DFT results

| Crystal | System | Functional | Remark | Quadrupole coupling C_Q of ¹⁷O [MHz] |
|---|---|---|---|---|
| a-InGaZnO4 cooled at a rate of 270 × 10¹² K/s | O atom (bonded to 2 In and 1 Zn; to 3 In and 1 Zn without the defect; 2.74 Å from the defect) at an O vacancy (charge 0; the missing O was bonded to 2 In, 1 Ga and 1 Zn; nearest metals Ga at 1.5 Å, Zn at 2.2 Å, In at 2.3 Å, In at 2.8 Å and Ga at 3.3 Å) | LAK on r²SCAN geometries | such values missed their lab check; a learned potential made the glass | -2.84 |